crystal & space group & case & theory & remark & result \\
\hline
a-Ga$_{2}$O$_{3}$ & - & O atom (neighbours Ga at 1.84 Å (which has 4 O), Ga at 1.86 Å (4 O), Ga at 1.98 Å (3 O); 2.16 Å from the defect) at an O vacancy (charge 0; the missing O was bonded to 3 Ga; nearest metals Ga at 1.4 Å, Ga at 1.6 Å, Ga at 2.3 Å, Ga at 3.1 Å and Ga at 3.6 Å) & r2SCAN with half a core hole & such values missed their lab check; a learned potential made the glass & shift of the onset of the O K-edge absorption (relative to the same atom without the defect) -0.31 eV; shift of the centroid of the O K-edge absorption (relative to the same atom without the defect) -0.34 eV \\
cubic boron nitride & - & complex of substitutional carbon on the boron site and a nitrogen vacancy defect, charge +1, spin 1/2, about C3v symmetry, nucleus: B with 4 N at 1.55 to 1.58 Å, 2.46 Å from the atom with the most spin, mean of 3 alike & HSE & in a test radical the isotropic part was over 25% off the all-electron value & principal ¹¹B hyperfine value (smallest in size) 14.5 MHz; principal ¹¹B hyperfine value (middle in size) 15.2 MHz; principal ¹¹B hyperfine value (largest in size) 21.8 MHz; core-polarization part of the isotropic ¹¹B hyperfine coupling -1.86 MHz \\
Si,Sn co-doped antipolar orthorhombic Pbca ZrO$_{2}$ with 3.12% Si and 3.12% Sn on the cation sites & - & 0 GPa, Zr$_{30}$SiSnO$_{64}$ quasirandom supercell, single configuration & r2SCAN+rVV10 & - & volume per cation site 33.41 Å³ \\
elementary step HCOOH(ad) → HCOO(ad) + H(ad) on acac-modified Ir(111) (ligand density 3.1 nm⁻²) & - & 1.61 nm² cell, acac: acetylacetonate & rev-vdW-DF2 & the layer has a lower arrangement that the search missed; counts from the reactant's rearranged layer; the top may be too high, as its layer is in a higher form than the reactant's; the search may have missed a lower arrangement of the layer & O-H distance in the transition state (breaking bond) 1.25 Å; magnitude of the transition state's imaginary frequency (rigid slab) 838 cm-1; net Bader charge on the adsorbate in the transition state -0.22 e; zero-point correction to the forward barrier -0.17 eV \\
vapor-phase conversion of Sc(CH$_{3}$)$_{2}$Cl and Al(CH$_{3}$)$_{3}$ into Sc(CH$_{3}$)$_{3}$ and Al(CH$_{3}$)$_{2}$Cl by exchange of ligands & - & - & ωB97X-D3(BJ) & - & Sc-Cl distance (reacting bond in the first reactant) 2.32 Å; Sc-Cl Mayer bond order (reacting bond in the first reactant) 0.99; Hirshfeld charge on the Sc in the first reactant 0.77 e; Al-C distance (reacting bond in the second reactant) 1.96 Å; Al-C Mayer bond order (reacting bond in the second reactant) 1.05; Hirshfeld charge on the Al in the second reactant 0.59 e \\
clean Cu(100) & - & ordered monolayer of the alcohol C18H38O (R-OH → RO* + ½ H2, R = octadecyl), 3.94 molecules per square nanometre, with 1 in the computational cell & r2SCAN+rVV10 on rev-vdW-DF2 geometries & not checked against measurements & reaction energy per molecule (from the uncoated surface and the gas, negative if favourable) -2.08 eV; work function of the uncoated surface 4.66 eV \\
diamond cubic silicon & Fd-3m & interstitial copper, charge-neutral, 1 unpaired spin & HSE06 (partly with r2SCAN force constants) + T-matrix and Boltzmann transport & the same calculation in r2SCAN missed its lab check; leaves out scattering by the defect's spin or reorientation & lattice thermal conductivity at 300 K (1e17 defects/cm³) 173 W/(m K); lattice thermal conductivity at 300 K (1e18 defects/cm³) 166 W/(m K); lattice thermal conductivity at 300 K (1e19 defects/cm³) 143 W/(m K); lattice thermal conductivity at 300 K (1e20 defects/cm³) 84.3 W/(m K); lattice thermal conductivity at 300 K (1e21 defects/cm³) 30.8 W/(m K) \\
a Ga vacancy near the interface of Al2SiO5 on GaN(0001) & - & 3.5 Å into the GaN from interface 1, the Ga face, (0001), of GaN against Al2SiO5, at a site bonded to 4 N & TASK & one site in one model; a metastable level in HSE06; includes a wider rearrangement of the stack; the same calculation in HSE06 missed its lab check & transition level above valence band of GaN (+1/0) 1.46 eV \\
bare cubic TaN(100), distorted & - & Cl atom (in ClSi; bonded to Si, and to Ta of the surface) of reacted SiCl2 (split into ClSi (on N and Ta) and Cl (on Ta)), coverage 0.65 per nm² & r2SCAN ΔSCF on r2SCAN+rVV10 geometries & not checked against measurements; the thin slab distorts; the surface is metastable, as it has a lower form; includes a rearrangement of the slab; the slab is probably too thin, so it may be 0.4 eV off; other products may be lower & core-level Cl 2p3/2 binding-energy shift (relative to Cl bonded to Si in gaseous SiCl2, after adding the adsorbate-free surface's work function) -3.34 eV; initial-state part of the Cl 2p3/2 shift (relative to Cl bonded to Si in gaseous SiCl2, after adding the adsorbate-free surface's work function) -0.81 eV; final-state (screening) part of the Cl 2p3/2 shift (relative to Cl bonded to Si in gaseous SiCl2, after adding the adsorbate-free surface's work function) -2.53 eV \\
acetic-acid-mediated cleavage of the Si-N bond of SiF$_{3}$-N(SiH$_{3}$)$_{2}$ in water (cluster model of silicon nitride) & - & extra explicit waters: 3, etchant: 1 M, mechanism: associative & ωB97M-V/SMD//B3LYP-D4 & this method missed its lab check; another of the molecules may react from a side branch more easily; ωB97M-V's Si-N barriers are far below those from measured etch rates & gas-phase electronic part of the Gibbs energy barrier at 25 °C 21.2 kJ/mol; continuum solvation part of the Gibbs energy barrier at 25 °C -34.5 kJ/mol; zero-point part of the Gibbs energy barrier at 25 °C -1.4 kJ/mol; thermal enthalpy part of the Gibbs energy barrier at 25 °C -4.2 kJ/mol; entropic (-TΔS) part of the Gibbs energy barrier at 25 °C 66.1 kJ/mol \\
silanol-terminated α-quartz SiO$_{2}$(0001) slab (geminal SiOH: 9.7 nm⁻²) & - & C atom (in C2H6Al; bonded to 3 H and Al; one of 2 alike) of the adsorbed product of the step O-H* + AlMe3 → O-AlMe2* + CH4, at a coverage of 0.70/nm² & r2SCAN+rVV10 & the product may have lower forms & shortest bond length C-H 1.09 Å; longest bond length C-H 1.10 Å; bond length C-Al 1.95 Å; height above the adsorbate-free surface's top heavy atom 2.0 Å \\
monolayer SnS2 on a polar monolayer of α-In2Se3-type Al2Se3 & - & 1×1 on 1×1 cells, the polar layer strained to fit, the polar layer's dipole away from SnS2, which lies on its sixfold side & r2SCAN+rVV10 & not checked against measurements & calculated band gap 1.50 eV \\
hydroxylated hexagonal La2O3(0001), with 10.0 OH per nm² & - & surface O atom (bonded to H and 3 La; 0.3 Å below the adsorbate-free surface's top heavy atom; one of 2 alike) beside reacted SiCl4 (split into Cl3Si (on O) and Cl (on La)), coverage 0.83 per nm² & PBEsol ΔSCF on r2SCAN+rVV10 geometries & its lab check passed, but had no case like this; one of several forms of this termination; the surface is metastable, as it has a lower form; the substrate's O line converged slowly; other products may be lower; a little less sure, as it converged slowly & core-level O 1s binding-energy shift (relative to the substrate's own line) 1.90 eV \\
NaCl-type ZnO with 4 Be substituted for Zn per 16 formula units & - & one special quasirandom structure, stress-free & GGA-PBEsol & not checked against measurements; the rock-salt cell is probably only metastable; the rock-salt cell is far from its ideal form; functionals give different forms of the rock-salt cell & energy relative to 0.75 wurtzite ZnO + 0.25 wurtzite BeO 401.0 meV per formula unit \\
tungsten & Im-3m & copper atoms randomly occupying tungsten lattice sites, concentration of 6.0 per 100 host sites & r2SCAN on PBEsol geometries & - & rough share of the projected density of states at the Fermi level (on W) 95 %; rough share of the projected density of states at the Fermi level (on Cu) 5 % \\
amorphous indium gallium zinc oxide with an atomic ratio of In:Ga:Zn = 1:2:1 & - & O atom (of a hydroxyl; neighbours Ga at 1.88 Å (which has 4 O), In at 2.21 Å (6 O); H at 1.000 Å; 1.0 Å from the defect) at interstitial H (charge +1; as a hydroxyl; nearest metals Ga at 2.3 Å, In at 2.6 Å, Ga at 2.8 Å, Ga at 2.8 Å and Ga at 2.9 Å) & HSE06 on r2SCAN geometries & such values missed their lab check; a learned potential made the glass & quadrupole coupling C_Q of ¹⁷O 5.33 MHz; field-gradient asymmetry η 0.65 \\